Computed values

Cd2BaPAs (P4mm), with the lattice vectors of BaCa2PAs | PET-OMat-S+D3(BJ) (machine-learned potential) | shear modulus (Hill average): 6.40 GPa | Young's modulus (Hill average): 16.81 GPa | elastic constant C11: 20.80 GPa | elastic constant C12: 6.86 GPa | elastic constant C13: 14.55 GPa | elastic constant C33: 30.95 GPa
InScN2 (C2/m) | PET-MAD-S 1.6+D3(BJ) (machine-learned potential) | shear modulus (Hill average): 124.4 GPa | Young's modulus (Hill average): 310.1 GPa | highest zone-centre vibration of the computed cell: 619.4 cm⁻¹ | energy relative to the Cm order: -1.974 meV/atom
titanium nitride (TiN) (Fm-3m), with the lattice vectors of HfN | MACE-MPA-0 (machine-learned potential) | shear modulus (Hill average): 82.73 GPa | Young's modulus (Hill average): 201.1 GPa | elastic constant C11: 188.3 GPa | elastic constant C12: 82.46 GPa | elastic constant C44: 111.6 GPa | Poisson's ratio (Hill average): 0.215; vs observed: unstrained TiN (cubic, Fm-3m): shear modulus = 192 GPa, Young's modulus = 370 GPa, Poisson's ratio = 0.19
Al10MoW (P312) | MACE-MPA-0 (machine-learned potential) | shear modulus (Hill average): 79.32 GPa | Young's modulus (Hill average): 201.6 GPa | elastic constant C11: 243.1 GPa | elastic constant C12: 90.67 GPa | elastic constant C13: 90.87 GPa | elastic constant C33: 290.7 GPa
yttrium monobromide (YBr) (P-3m1) | vdW-DF-cx (remark: doubtful: the cell is unstable against strain in DFT) | shear modulus (Hill average): 12.81 GPa | Young's modulus (Hill average): 33.33 GPa | elastic constant C11: 63.42 GPa | elastic constant C12: 30.46 GPa | elastic constant C13: 9.69 GPa | elastic constant C33: 39.89 GPa
NbTa4C5 (R-3m) | PET-MAD-S 1.6 (machine-learned potential) | shear modulus (Hill average): 135.8 GPa | Young's modulus (Hill average): 344.3 GPa | elastic constant C11: 421.3 GPa | elastic constant C12: 131.8 GPa | elastic constant C13: 189.3 GPa | elastic constant C33: 358.0 GPa
Ni2Sr3O5 (Immm) | rigid-ion Morse (force field) (remark: doubtful: it relaxed to a cell whose proportions differ from the given one's by over 8%) | shear modulus (Hill average): 46.08 GPa | Young's modulus (Hill average): 118.0 GPa
cubic perovskite PbSnO3 (Pm-3m) | GGA-PBEsol | shear modulus (Hill average): 89.23 GPa | Young's modulus (Hill average): 225.8 GPa | elastic constant C11: 300.1 GPa | elastic constant C12: 90.20 GPa | elastic constant C44: 80.06 GPa
zinc germanium nitride (ZnGeN2) (R-3m) | PET-OMat-S (machine-learned potential) | shear modulus (Hill average): 68.62 GPa | Young's modulus (Hill average): 184.1 GPa | elastic constant C11: 406.6 GPa | elastic constant C12: 113.2 GPa | elastic constant C13: 77.46 GPa | elastic constant C33: 390.8 GPa
Mg4Se3Te (P3m1) | SevenNet-0+D3(BJ) (machine-learned potential) | shear modulus (Hill average): 17.28 GPa | Young's modulus (Hill average): 46.26 GPa | elastic constant C11: 77.12 GPa | elastic constant C12: 39.39 GPa | elastic constant C13: 33.02 GPa | elastic constant C33: 67.25 GPa
Al2Rh4NbTi (Pmm2) | PET-OMat-S (machine-learned potential) | shear modulus (Hill average): 66.51 GPa | Young's modulus (Hill average): 177.2 GPa
TaScSr2O6 (Amm2) | SevenNet-l3i5 (machine-learned potential) | shear modulus (Hill average): 67.15 GPa | Young's modulus (Hill average): 172.1 GPa | Poisson's ratio (Hill average): 0.281 | longitudinal speed of sound in a polycrystal: 6.055 km/s | transverse speed of sound in a polycrystal: 3.341 km/s | elastic Debye temperature: 463.0 K